Computed values

| compound | symmetry | case | method | remark | result |
|---|---|---|---|---|---|
| a single Mo adatom on Pt(111) under 1.5% of biaxial compression | - | - | PBEsol | not checked against measurements | hopping diffusion barrier in the easiest direction 0.288 eV |
| HfZrO4 | Pc | Hf-site Rh (Rh_Hf), net spin 1 μB at charge -4 and 0 μB at charge -5, in a metastable form at charge -4 | HISS + one-dimensional multiphonon theory with HSE06 coupling | it has rearranged away from the named sites; one charge is never the lowest (negative U); the repulsion is overstated; such values missed their lab check badly, and real capture can be far faster | direct multiphonon capture cross-section at 300 K (electron capture at charge -4) 1.1e-21 cm² |
| TaSi2 | P6222 | Os on Ta's site | r2SCAN | not checked against measurements | solution energy (against bulk Os and bulk Ta) 1.30 eV |
| amorphous In-Ga-Zn oxide (In:Ga:Zn = 3:2:1) | - | Ga atom (neighbours O at 1.84, 1.84 and 1.88 Å; H at 1.65 Å; nearest metal In at 3.18 Å; 1.65 Å from the defect) at an O vacancy holding two H (charge 0; as two H on metals; the missing O was bonded to 2 In, 1 Ga and 1 Zn; nearest metals Zn at 1.7 Å, Ga at 2.0 Å, In at 2.8 Å, In at 2.8 Å and In at 3.2 Å) | LAK ΔSCF on r²SCAN geometries | not checked against measurements; a learned potential made the glass; includes a lasting rearrangement of the glass | core-level Ga 2p binding-energy shift (relative to its element's mean in the defect-free film) 0.05 eV |
| monoclinic HfO2 | P21/c | Hf-site Ca complexed with an O vacancy (Ca_Hf–V_O), charge +1, spin 1/2, on the O site with 3 Hf at a mean 2.08 Å, about C1 symmetry, nucleus: Hf with 7 O at 2.04 to 2.23 Å, 2.23 Å from the atom with the most spin | HSE06 | this charge is never the stable one; the isotropic part lacks core polarization | isotropic ¹⁷⁷Hf hyperfine coupling a -17.4 MHz; axial ¹⁷⁷Hf hyperfine coupling b (A∥ = a + 2b) -0.59 MHz |
| wurtzite ZnO | P63mc | Ag on Zn's site next to N on O's site, charge +3, spin 1/2, about Cs symmetry, nucleus: Zn with 3 O at 1.89 to 1.90 Å, 2.55 Å from the atom with the most spin | HSE06 | the isotropic part lacks core polarization | principal ⁶⁷Zn hyperfine value (smallest in size) -1.14 MHz; principal ⁶⁷Zn hyperfine value (middle in size) -2.70 MHz; principal ⁶⁷Zn hyperfine value (largest in size) -3.02 MHz |
| one adsorbed Sn atom on an W(211) substrate | - | - | PBEsol | - | distance to the nearest W atom (at the easiest hop's saddle) 2.82 Å; height above the clean surface's outermost atom (at the easiest hop's saddle) 1.63 Å; Bader charge (at the easiest hop's saddle) -0.04 e; magnitude of its Hirshfeld spin moment (at the easiest hop's saddle) 0.00 μB |
| cubic diamond (C) | - | N substitutional complexed with a S substitutional (N_C–S_C), charge +1, atom: N with 3 C at 1.45 Å, part of the defect | PBEsol ΔSCF on r²SCAN geometries | such values missed their lab check; one k-point can split like atoms by about 0.3 eV | core-level N 1s binding-energy shift (relative to N on C's site at charge +1) -3.42 eV |
| amorphous In-Zn oxide (In:Zn = 5:1) | - | O atom (bonded to 4 In; 2.71 Å from the defect) at interstitial H (charge -1; as a hydroxyl; nearest metals In at 2.4 Å, In at 2.7 Å, In at 2.8 Å, In at 2.8 Å and Zn at 3.2 Å) | r2SCAN | such values missed their lab check; a learned potential made the glass; it may ionize in a larger cell; metals trap two of the electrons, and in HSE06 such forms are almost never as stable as charge +1; includes a lasting rearrangement of the glass | quadrupole coupling C_Q of ¹⁷O -1.68 MHz; field-gradient asymmetry η 0.86 |
| amorphous In-Ga oxide (In:Ga = 3:1) | - | H on metal at an O vacancy holding one H (charge -1; with two electrons trapped on metals) | LAK on r²SCAN geometries | such values missed their lab check, which had only other elements; a learned potential made the glass; most sites may ionize in a larger cell; some sites aren't minima in HSE06; some sites include a lasting rearrangement of the glass; most sites are probably less stable than at charge +1 | size of the quadrupole coupling C_Q of ²H (mean over 18 sites) 0.062 MHz; size of the quadrupole coupling C_Q of ²H (lowest of 18 sites) 0.027 MHz; size of the quadrupole coupling C_Q of ²H (highest of 18 sites) 0.099 MHz; scatter (1σ) of the size of the quadrupole coupling C_Q of ²H (over 18 sites) 0.020 MHz; size of the quadrupole coupling C_Q of ²H (mean over the 5 sites where it's bonded to 2 In) 0.063 MHz; size of the quadrupole coupling C_Q of ²H (mean over the 3 sites where it's bonded to 3 In) 0.029 MHz |
| alpha-quartz SiO2 | P3221 | vacancy of O next to a vacancy of O, net spin 1 μB at charge +3 and 0 μB at charge +2, in a metastable form at charge +2 | DD-r²SCAN | one charge is never the lowest (negative U); an unsure charge correction | transition level above valence band (+3/+2) 3.87 eV; transition level below conduction band (+3/+2) 6.71 eV |
| RuAl | Pm-3m | randomly placed Ta atoms on Al sites, 6.1 per 100 lattice sites, or 12% of the Al sites, atoms at rest, averaged over directions | LDA + Kubo-Greenwood on PBEsol geometries | - | residual resistivity 25.1 μΩ cm; residual resistivity per defect concentration 4.1 μΩ cm per % of sites |
| SiC | F-43m | in shear on (001) along [100], other stresses relaxed | r2SCAN | not checked against measurements; the crystal gives way abruptly | engineering shear strain at the peak stress 35.9 % |
| amorphous InGaZnO_x (In/Ga/Zn molar ratio 1/4/1) | - | In atom (with a share of the trapped electrons; neighbours O at 2.12, 2.14 and 2.15 Å; nearest metal Ga at 2.72 Å; 3.57 Å from the defect) at interstitial H (charge -1; as a hydroxyl; nearest metals Ga at 2.5 Å, Ga at 2.5 Å, Ga at 2.7 Å, Ga at 2.9 Å and Zn at 2.9 Å) | HSE06 on r²SCAN geometries | such values missed their lab check, which had only other elements; a learned potential made the glass; metals trap two of the electrons, and in HSE06 such forms are almost never as stable as charge +1; includes a lasting rearrangement of the glass | quadrupole coupling C_Q of ¹¹⁵In -343 MHz; field-gradient asymmetry η 0.33 |
| gas-phase reaction BH2N(C(CH3)(NCH3))(CH3) → CH3NC(CH3)NCH2 + BH3 | - | - | transition-state theory on ωB97M-V//PBE0-D3(BJ) with Lindemann falloff | this method missed its lab check on main-group rates; the saddle lies below the separated products | log10 of an upper bound on the rate constant in s⁻¹ (300 °C, in 100 Pa of N2) -5.6 |
| PF* dissociation step to F* + P* on tetragonal-phase MoSi2(110), Mo/Si termination | - | - | rev-vdW-DF2 | not checked against measurements | reaction energy (each species adsorbed separately) -1.35 eV |
| thermal ALD of Ni on Ni(111) from Ni(EtCp)2, then NH3, then H2 | - | doses: 10 Pa for 2 s then 100 Pa for 10 s then 100 Pa for 10 s, with 5 s purges | a mean-field microkinetic model on optB88-vdW//rev-vdW-DF2 (worse than guessing on published processes) | this model missed its lab check; the model has no sink for the precursor's carbon, so any that stays limits growth; self-limited growth | net Ni growth per cycle (400 °C) 1.8 atoms/nm² |
| amorphous indium gallium oxide with an atomic In:Ga ratio of 1:5 | - | Ga atom (bonded to 4 O at 1.82 to 1.86 Å), defect-free, quenched sample 4 | r2SCAN | such values missed their lab check; a learned potential made the glass | quadrupole coupling C_Q of ⁷¹Ga 27.5 MHz; field-gradient asymmetry η 0.37 |
| Ru | P63/mmc | adsorbed atomic I on the (0001) surface, unreconstructed, with the B step (close-packed, with a triangular microfacet), on the vicinal (01-19) surface with terraces 10.5 Å wide on average, between A and B steps in turn, one I per 8.1 Å of step, with I at the step, in an fcc hollow, bonded to 2 Ru of the step's edge and 1 Ru of the terrace | PBEsol | - | height above the unrelaxed step edge 2.08 Å; offset from the unrelaxed step edge towards the lower terrace -0.74 Å; shortest I-Ru distance 2.69 Å |
| amorphous indium zinc oxide with an atomic In:Zn ratio of 1:5 | - | O vacancy holding one H (charge +1) | r2SCAN | not checked against measurements; a learned potential made the glass; with the core hole its sign may differ; some sites include a lasting rearrangement of the glass | scatter (1σ) of the initial-state O 1s binding-energy shift (among 19 sites, each averaged over the O within 4 Å of the defect, relative to the same atoms without it) 0.13 eV |
| bulk SiGe (F-43m) in which 3.12% of the silicon sites are occupied by zinc (impurity density 7.3×10²⁰ cm⁻³) | - | ordered alloy, periodic array of neutral dopants, at the undoped r2SCAN lattice, no spin-orbit coupling | r2SCAN | not checked against measurements | Fermi level below the valence band edge (undoped host with as many holes in rigid bands) 0.451 eV; density of states at the Fermi level (undoped host with as many holes in rigid bands) 5.5e+21 per eV per cm³ |
| interstitial H near the interface of HfO2/SiO2 on Si0.75Ge0.25(001) strained to Si | - | 1.3 Å into the amorphous SiO2 from interface 1, the upper (001) face of Si0.75Ge0.25 against SiO2, bonded to 1 Si at charge +1, bonded to 1 Si at charge -1 | r2SCAN | one site in one model; one charge is only metastable; its rebonding leaves an atom further out short of a bond; the same calculation in HSE06 missed its lab check | transition level above valence band of Si0.75Ge0.25 (0/-1) -0.28 eV |
| Ir(111), with a quarter layer of O in fcc hollows (2×2) | - | Cl atom (bonded to Ta, and to Ir of the surface; one of 2 alike) of intact adsorbed TaCl5, coverage 0.98 per nm² | r²SCAN ΔSCF on r²SCAN+rVV10 geometries | not checked against measurements; at best metastable, as a reacted form is lower; a bond of the surface opens | core-level Cl 2p3/2 binding-energy shift (relative to Cl bonded to Ta in gaseous TaCl5, a mean over 5 such atoms, after adding the adsorbate-free surface's work function) -2.40 eV; initial-state part of the Cl 2p3/2 shift (relative to Cl bonded to Ta in gaseous TaCl5, a mean over 5 such atoms, after adding the adsorbate-free surface's work function) -0.02 eV; final-state (screening) part of the Cl 2p3/2 shift (relative to Cl bonded to Ta in gaseous TaCl5, a mean over 5 such atoms, after adding the adsorbate-free surface's work function) -2.38 eV |
| Nb(110) with subsurface interstitial N | - | 1.6 N atoms/nm², most stable site 2.15 to 4.3 Å deep | BEEF-vdW on rescaled rev-vdW-DF2 geometries | the same calculation in rev-vdW-DF2 missed its lab check on pure metals | absorption energy (N taken from gaseous NH3 minus 3/2 H2, negative if exothermic) -1.48 eV; energy relative to N on the surface 0.16 eV |